Simulation summary

HSE06 hybrid DFT predicts that Ba2Cu2In [Immm] (remark: doubtful: this method may have relaxed the cell to another structure than the given one) has a volume per atom of 30.6 A^3/atom. PBEsol+D3(BJ) predicts that rhombohedral CaLuPO [R-3m] has a hole conductivity effective mass (directional harmonic mean) of 1.892 m0. vdW-DF-C09 gives cubic NbBa2LiO6 [Fm-3m] (remark: doubtful: a missing or small moment may come from starting with too little spin, or none) a D(E) averaged from about 0.2 eV below to about 0.2 eV above EF of 1.247 states/eV per atom. PET-OMat-S (machine-learned potential) predicts that monoclinic Mn2Y2CSi2 [C2/m] (at 1.5 gigapascals) (remark: without LO-TO splitting) has a highest-frequency Γ mode without LO–TO splitting of 699 cm-1. evGW0@r2SCAN gives orthorhombic Au2RbCsSe2 [Amm2] a calculated bandgap of 3.32 eV. PET-MAD-S 1.6 (machine-learned potential) gives tetragonal Ca2Rb2H4ClF [I4/mmm] an elastic constant C44 of 16.82 GPa, a Poisson's ratio (Hill) of 0.194, a longitudinal wave speed cL in a polycrystal of 4.786 km s⁻¹, a polycrystalline transverse sound velocity of 2.949 km s⁻¹ and an elastic-constant Debye temperature TD of 354.2 K. DSH predicts that ScIn3AlN5 [R3m] has a calculated bandgap of 1.69 eV. DD-RSH-CAM gives 4H-SiC [P63mc] (-3.6% biaxial strain in the (0001) plane, other dimensions held) a calculated bandgap of 3.13 eV. Experiment gives unstrained SiC (4H, P63mc) a band gap of 3.1 eV (298 K). r2SCAN+SOC gives L12 CoNi3 (remark: doubtful: the cells may be in different spin or electronic states, so their differences needn't come from the stated change) a net magnetic moment μ of 1.04 μB/atom. Measurements on Co0.25Ni0.75 (alloy, fcc, Fm-3m) find a saturation moment per atom of 0.876 μB (298 K). optB88-vdW predicts that cubic Sr4Po3S [Pm-3m] has a bulk modulus B of 34 GPa. r2SCAN meta-GGA gives monoclinic Bi2CaS4 [C2/m] a mean interatomic distance between sulfur and its 3 nearest neighbouring atoms of 2.763 Å. rev-vdW-DF2 gives hexagonal AgCN [P6mm] a volume per atom of 17.5 A^3/atom.